Formula  System  Functional  Remark  E_vac − E_VBM at the surface with the higher E_vac [eV]  IP (surface with the lower vacuum level) [eV]  χ (face with higher E_vac) [eV]  EA (lower-vacuum-level face) [eV]  Calculated band-gap energy (counting any surface states) [eV]
a free-standing (010) film of 4 cation layers cut from polar orthorhombic (Pca21) ZrO2  polar axis c, with 2 × (O replaced by 2 F) on each face per 27 Å² cell  one-shot HSE06 on r²SCAN+rVV10 orbitals and geometries  not checked against measurements; it may have no barrier to the lower form; only metastable; the k-mesh can miss a band edge  10.40  8.64  4.87  3.11  5.5